Calculated properties

formula & case & theory & remark & shortest bond from adsorbate O to surface Ir [Å] & shortest bond from adsorbate C to surface Ir [Å] & largest change in C-O bond length on adsorption [Å] & largest change in C-H bond length on adsorption [Å] \\
\hline
HCHO on the 0.25 ML fcc-O (2×2) precovered Ir(111) surface & coverage 0.98 per nm², intact & r2SCAN+rVV10 & at best metastable, as a reacted form is lower in r2SCAN+rVV10 & 2.14 & 2.08 & 0.222 & -0.017 \\